Calculated properties

compound, space group, theory, remark, highest phonon wavenumber at q = 0 (without LO–TO splitting) [cm-1]
Ge4ScTa, #22, SevenNet-l3i5 (machine-learned potential), without LO-TO splitting, 298